DFT results

According to DFT (LDA), cubic Mg3O4Zn (Pm-3m) (+2% biaxial strain in the (001) plane, other dimensions held) has a calculated energy gap of 1.82 eV.
At the DFT-PBE level, TiN (Fm-3m) (on the lattice of TiC) shows a calculated energy gap of 0.00 eV. When unstrained TiN (rock-salt (B1), Fm-3m) is measured, the band gap is 0 eV (a metal, no gap).